| crystal | symmetry | system | functional | remark | result |
|---|---|---|---|---|---|
| amorphous phase of In-Ga-Zn-O with 3:2:1 cation stoichiometry | - | In atom (bonded to 6 O; 3.66 Å from the defect) at an O vacancy holding one H (charge +1; as H on metal; the missing O was bonded to 2 In, 1 Ga and 1 Zn; nearest metals Ga at 1.8 Å, Zn at 2.1 Å, In at 2.2 Å, In at 2.5 Å and In at 3.4 Å) | HSE06 on r2SCAN geometries | such values missed their lab check, which had only other elements; a learned potential made the glass | ¹¹⁵In nuclear quadrupole coupling constant (C_Q) 272 MHz |
| fluorinated rutile SnO2(110) surface with 4.7 terminal and 4.7 bridging F atoms per nm² | - | etch step *SnF + *O + HF(g) + H2O(g) → *SnF-F + *O-H + H2O(g), where F is shared with Sn and Sn (HF splitting its H-F bond over SnF and O, with H2O as the proton's relay), 1.29 nm^2 surface supercell | HSE06-D3(BJ)//r2SCAN+rVV10 | not checked against measurements; a barrierless path may exist; a higher saddle may lie on the way; sensitive to the slab's thickness; the products lie above the transition state; the saddle covers only a later part of the step | transition-state energy relative to the initial state of the path 0.21 eV; ETS relative to the separated reactants -0.86 eV |
| β-Si3N4(10-10) with 4.5 NH2 and 4.5 NH per nm² | - | band of the antisymmetric N-H stretch of hydrogen-bonded NH2 bonded to Si (2 modes per cell) at the reacting site before the step N-H* + SiMe3(NMe2) → N-SiMe3* + HNMe2, 1.3 nm² cell | DFT (PBEsol) | - | mean bond distance of the stretching bonds 1.027 Å |
| amorphous Ga-Zn oxide (Ga:Zn = 1:5) | - | O atom (neighbours Ga at 1.91 Å (which has 4 O), Zn at 1.92 Å (4 O), Zn at 1.97 Å (3 O), Zn at 2.06 Å (3 O); 2.77 Å from the defect) at an O vacancy (charge 0; the missing O was bonded to 4 Zn; nearest metals Zn at 1.6 Å, Zn at 1.7 Å, Zn at 1.7 Å, Zn at 1.9 Å and Zn at 3.7 Å), 1 eV broadening, energy scale calibrated to ZnO's measured peak | r2SCAN with a full core hole | such values missed their lab check; a learned potential made the glass | O K-edge absorption onset at a cross section of 0.25 Mb 531.99 eV; intensity-weighted mean energy of the O K-edge absorption (528–548 eV) 538.99 eV; O K-edge NEXAFS peak position (1st of 2) 537.3 eV; O K-edge photoabsorption peak location (no. 2 of 2) 546.2 eV |
| H3O⁺-mediated hydrolytic cleavage of the Si-O linkage in Si(C2H5)(CH3)2-OSiH3, a cluster model for a silylated oxide or low-k dielectric film, in water | - | 1 M etchant, +3 explicit H2O, direct reaction, no adduct formed | PBE0-D3(BJ)/SMD//B3LYP-D4 | this method missed its lab check; the change with temperature is unreliable; probably too high, as the hydronium must stay beside the bond | log10 of the Eyring rate constant per bond (s⁻¹) at 80 °C and 1 M etchant -3.9; log10 of the Eyring rate constant per bond (s⁻¹) at 160 °C and 1 M etchant -2.4 |
| the reaction BHOC(CH3)(CHC(CH3)(O))* → BOC(CH3)(CHC(CH3)(O))* + H* on Ir(100) | - | - | optB88-vdW//rev-vdW-DF2 | the same calculation in rev-vdW-DF2 missed its lab check; the saddle is mainly another motion than the bond's breaking | transition-state energy relative to the adsorbed reactant 0.12 eV |
| cubic NiAl (nickel monoaluminide) | No. 221 | random substitution of aluminum by boron, concentration 6% on the aluminum sublattice, 2.8 per 100 sites overall | r2SCAN on PBEsol geometries | many defects may have changed form on relaxing | estimated relative weight of Ni states in the Fermi-level PDOS 91 %; estimated relative weight of Al states in the Fermi-level PDOS 8 %; estimated relative weight of B states in the Fermi-level PDOS 1 % |
| a-InGaZnO4 | - | O atom (bonded to 1 In, 1 Ga and 1 Zn; 3.33 Å from the defect) at an O vacancy with one H 2.7 Å away (charge -1; as H on metal; the missing O was bonded to 1 In and 2 Zn; the metals nearest to the vacant site are Zn at 1.2 Å, Zn at 1.8 Å, In at 2.3 Å, Ga at 2.9 Å and Ga at 2.9 Å) | LAK on r2SCAN geometries | such values missed their lab check; a learned potential made the glass; metals trap two of the electrons, and in HSE06 such forms are almost never as stable as charge +1 | ¹⁷O quadrupole coupling C_Q (eQV_zz/h) 4.47 MHz |
| oxidation of the Si–C bond of the SiC or SiCO cluster model Si(OH)F2–CH2SiH3 by CH₃C(O)OOH (aq) | - | 3 additional explicit water molecules, 1 M etchant, stepwise oxidation | B3LYP-D4/C-PCM | this method missed its lab check | free energy rise between the two structures that determine the ωB97M-V barrier (25 °C) 109.8 kJ/mol |
| cubic zinc(II) sulfide | - | Mn_i defect, under the most favourable growth conditions for the dopant, Δμ_Mn = -0.45 eV relative to the elemental phase | r2SCAN with HSE06 band edges | a lower state may be missing; not checked against measurements | formation energy at the VBM for charge state +2 -1.45 eV; formation energy at the VBM for charge state +1 0.67 eV; formation energy at the VBM for charge state 0 3.73 eV; formation energy at the VBM for charge state -1 7.83 eV; defect formation energy E^f for a mid-gap Fermi level 1.93 eV |
| a-Al2O3 (7.2 OH/nm²) | - | N atom (in C16H41N4Ta; bonded to C and Ta) of reacted Ta(NtBu)(NEt2)3 (turned into C16H41N4Ta (with H2 from the slab, on O)), surface concentration Γ = 0.45 nm⁻² | PBEsol ΔSCF on r2SCAN+rVV10 geometries | its lab check passed, but had no case like this; one small patch, and a learned potential made the glass; the surface is metastable, as it has a lower form; other products may be lower | N 1s core-level binding energy (CLBE, from the surface's pre-adsorption vacuum level, aligned to one measured peak) 401.75 eV |
| interstitial H in amorphous Sn-Zn-O with an Sn/Zn atomic ratio of 1/2 | - | mean over sites, Fermi level at the conduction band minimum, against ½H2 | HSE06 (relaxed in HSE06) | a learned potential made the glass; not checked against measurements | defect formation energy, q = +1 -0.68 eV |
| GaAs (gallium(III) arsenide) | - | nearest-neighbor V_As–Be_Ga pair, overall spin moment 0 μB when the defect charge is +2, 1 μB when it is +1 | HSE06 hybrid DFT | one charge is never the lowest (negative U); such values missed their lab check | luminescence band width at 0 K for capture of an electron by the defect with charge +2 0.12 eV |
| beta-Ga2O3 (010) (clean surface) | - | F atom (in F4Mo; bonded to Mo, and to Ga of the surface; F-Mo 2.15 Å, F-surface Ga 1.87 Å) of reacted MoF6 (split into F4Mo (on Ga and O) and 2 × F (on Ga)), surface concentration Γ = 0.73 nm⁻² | HSE06 ΔSCF on r2SCAN+rVV10 geometries | its lab check passed, but had no case like this; the surface is metastable, as it has a lower form; other products may be lower | F 1s core-level binding energy (CLBE, from the surface's pre-adsorption vacuum level, aligned to one measured peak) 691.40 eV |
| cubic Mg1 Se8 Zn7 | No. 216 | As_i defect, atomically ordered alloy | DD-RSH-CAM | - | closest arsenic–zinc distance, charge state +1 2.35 Å; closest arsenic–selenium distance, charge state 0 2.31 Å; closest arsenic–selenium distance, charge state -1 2.35 Å |
| amorphous-phase SiO2, θ(F) = 4.1 nm⁻² | - | ligand transfer F* + Zn(CH3)2 → CH3* + ZnF(CH3), which hands CH3 to a top Si atom (originally bonded to 3 O and 1 F), 1.45 nm^2 surface supercell | ωB97M-V//r2SCAN+rVV10 | not checked against measurements; one patch of a glass that a learned potential made; the surface is metastable, as it has a lower form | initial-state adsorption energy E_ads (negative values indicate binding) -0.40 eV; ΔEr from isolated reactants to desorbed products 0.28 eV; final-state energy before desorption, relative to the separated reactants -0.17 eV; E_des of the gaseous product 0.45 eV |